Calculated properties

Calculations on MgLu2Ni9 in R3m with PBEsol+DMFT yield a largest lasting moment of a d shell in the paramagnet of 0.159 μB, a largest instantaneous moment of a d shell of 1.015 μB and a mass enhancement of the quasiparticles of 1.669.
With HSE, we obtain for PdNi₃ZrHf₂As₄ in Cm, no. 8 a density of 8.734 g/cm³, a mean distance to the nearest neighbour of 2.469 Å, a lattice constant a of 8.225 Å, a lattice constant b of 8.271 Å, a lattice constant c of 7.009 Å and a β of the conventional cell of 124.8 °.